Simulation summary

Calculations on an interstitial H atom close to the interface between SiO2 and Si(001) (model no. 2) (bonded to 2 Si (charge +1) or 1 Si (charge -1), 0.1 Å into Si from interface 1) with TASK (remark: one site in one model; includes a wider rearrangement of the stack; its rebonding leaves an atom further out short of a bond; its depth differs with its charge; the same calculation in HSE06 missed its lab check) yield a Fermi energy relative to the Si VBM at which charge states +1 and -1 are equally stable of 0.51 eV.